Computed values

A Ga atom (bonded to 5 O at 1.89 to 1.99 Å) in Ga2O3 (amorphous) (quenched sample no. 2, free of defects) was studied in DFT (r2SCAN) (remark: such values missed their lab check; a learned potential made the glass), where its NQCC C_Q for Ga-71 equals 14.0 MHz and its electric field gradient asymmetry parameter equals 0.24.
Within LAK on r²SCAN geometries, a Ga atom (bonded to 4 O; 3.85 Å from the defect) at an O vacancy holding one H (charge -1; as H on metal; the missing O was bonded to 2 Ga and 1 Zn; nearest metals Zn at 1.2 Å, Ga at 1.8 Å, Ga at 2.2 Å, Zn at 3.1 Å and Zn at 3.6 Å) in non-crystalline In–Ga–Zn oxide with [In]:[Ga]:[Zn] = 1:3:2 (remark: such values missed their lab check; a learned potential made the glass; metals trap two of the electrons, and in HSE06 such forms are almost never as stable as charge +1; includes a lasting rearrangement of the glass) is found to have a NQCC C_Q for Ga-71 of -22.9 MHz.
A Ga atom (bonded to 4 O at 1.83 to 1.90 Å) in amorphous In-Ga-Zn oxide (In:Ga:Zn = 2:3:1) (defect-free, quenched sample 1) was studied in LAK on r²SCAN geometries (remark: such values missed their lab check; a learned potential made the glass), where its NQCC C_Q for Ga-71 equals 7.6 MHz.
A Ga atom (bonded to 3 O and 1 H; to 4 O without the defect; 1.67 Å from the defect) at an O vacancy holding one H (charge +1; as H on metal; the missing O was bonded to 1 Ga and 2 Zn; nearest metals Ga at 1.7 Å, Zn at 2.0 Å, Ga at 3.0 Å, Zn at 3.1 Å and Ga at 3.7 Å) in low-density non-crystalline InGaZnO4 (mass density 5.53 g/cm³) was studied in DFT (r2SCAN) (remark: such values missed their lab check; a learned potential made the glass; the sign means little, as η is near 1), where its NQCC C_Q for Ga-71 equals 14.5 MHz and its electric field gradient asymmetry parameter equals 0.90.